M-yttrium orthotantalate (space group C2/c, #15), (110) facet, 9.5-Å-thick slab by r²SCAN → CBM depth below vacuum 1.1 eV